Calculated properties

At the r2SCAN level, the cubic CaCuGe<sub>3</sub>(1 1 1) surface (space group #223) (remark: perhaps lowered by a distortion) shows a surface formation energy of 0.52 J/m2.
According to HSEsol, cubic In<sub>27</sub>BiAs<sub>26</sub> (space group #216) has a theoretical bandgap energy of 0.30 eV.
At the r2SCAN level, IrV2O6 (space group P42/mnm) shows a bulk modulus B of 257 GPa.
At the r2SCAN level, trigonal In<sub>5</sub>Zr<sub>8</sub>N<sub>11</sub> (space group #164) shows a crystal density of 6.53 g/cm^3, a ΔE vs. competing phases of 62 meV atom⁻¹, a cohesive energy E<sub>c</sub> of 5.94 eV/atom and a total density of states (TDOS) at E<sub>F</sub> of 0.18 per eV per atom.
According to r2SCAN, the cubic MoFeSn(3 3 1) surface (space group #216) (ISPIN = 1) (remark: may be polar) has a surface formation energy of 2.36 J/m2.
At the r2SCAN level, the cubic Zr<sub>2</sub>CO(3 1 1) surface (space group #227) shows a surface formation energy of 2.07 J/m2.
At the r2SCAN level, monoclinic Bi<sub>4</sub>Ti<sub>3</sub>O<sub>12</sub> (space group #7) shows a magnetic moment per atom of 0.00 μB/atom.
According to r2SCAN+rVV10, rhombohedral In<sub>4</sub>SnS<sub>8</sub> (space group #160) has a crystal density of 4.55 g/cm^3, a ΔE vs. competing phases of 17 meV atom⁻¹ and a cohesive energy E<sub>c</sub> of 3.67 eV/atom.
At the r2SCAN level, the orthorhombic MgTi<sub>3</sub>Fe<sub>2</sub>Zn(0 1 0) surface (space group #65) shows an electron work function of 3.04 eV.
According to r2SCAN+rVV10, tetragonal Sr<sub>3</sub>LaO<sub>4</sub> (space group #123) has a bulk modulus B of 107 GPa.
At the HSE06 level, chalcopyrite MgSnP<sub>2</sub> shows a formation energy of -0.39 eV/atom.
At the HSE06+D3 level, monoclinic Zn<sub>9</sub>O<sub>8</sub>(OH)F (space group #6) shows a magnetic moment per atom of 0.00 μB/atom.
At the r2SCANh level, Ba31CaTi7SiN32 (space group P1) shows a theoretical bandgap energy of 1.89 eV.
According to r2SCAN, the monoclinic Ta<sub>4</sub>O<sub>9</sub>(1 0 0) surface (space group #15) has a surface formation energy of 1.24 J/m2.
At the r2SCAN level, the tetragonal Hf<sub>4</sub>TaN<sub>5</sub>(3 1 0) surface (space group #87) shows an electron work function of 2.32 eV.
At the r2SCANh level, triclinic IrTa<sub>7</sub>Nb<sub>7</sub>ReO<sub>40</sub> (space group #1) shows a crystal density of 4.96 g/cm^3 and a ΔE vs. competing phases of 102 meV atom⁻¹.
At the r2SCAN+rVV10 level, triclinic In<sub>11</sub>GaGe<sub>6</sub>Te<sub>36</sub> (space group #1) (ISPIN = 1) shows a crystal density of 5.22 g/cm^3 and a cohesive energy E<sub>c</sub> of 2.86 eV/atom.
According to r2SCAN, orthorhombic YNp<sub>2</sub> (space group #65) has a crystal density of 11.13 g/cm^3, a cohesive energy E<sub>c</sub> of 4.11 eV/atom and a total density of states (TDOS) at E<sub>F</sub> of 1.378 per eV per atom.
At the r2SCAN level, the trigonal GaAlN<sub>2</sub>(01-13) surface (space group #156) shows a surface formation energy of 2.73 J/m2.
At the r2SCAN+rVV10 level, monoclinic Ra<sub>5</sub>Sb<sub>4</sub>Te<sub>3</sub> (space group #12) shows a formation energy of -1.34 eV/atom.
According to PBEsol, Ca<sub>3</sub>Al<sub>2</sub>Ge<sub>3</sub>O<sub>12</sub> garnet has a bulk modulus B of 147 GPa.
At the r2SCAN+rVV10 level, the orthorhombic NaMg<sub>2</sub>GaTe<sub>4</sub>(1 2 0) surface (space group #31) shows a surface formation energy of 0.38 J/m2.
According to r2SCAN, hexagonal KSc<sub>21</sub>B<sub>24</sub>Sb<sub>6</sub>N<sub>6</sub> (space group #189) has an average volume per atom of 13.7 Å3/atom.
According to HSE06, orthorhombic SnB<sub>2</sub>O<sub>4</sub> (space group #60) has a theoretical bandgap energy of 3.60 eV.